Computed values

With ωB97X-D3(BJ), we obtain for gaseous TiCl3(dmp)⁻ (doublet, anion of: trichloro(3-dimethylaminopropyl)titanium) a Ti Hirshfeld charge of 0.27 e, a Hirshfeld q_min(Cl) of -0.37 e, a highest net charge on an individual chlorine atom from Hirshfeld population analysis of -0.33 e, a Hirshfeld charge on the 3-dimethylaminopropyl ligand of -0.23 e, a Hirshfeld spin on Ti of 0.91 and a lowest Hirshfeld spin population among the chlorine atoms of 0.02. With ωB97X-D3(BJ), we obtain for gaseous Ti(CF3)4 (name: tetrakis(trifluoromethyl)titanium) a Ti Hirshfeld charge of 0.48 e and a Hirshfeld charge on each trifluoromethyl ligand of -0.12 e.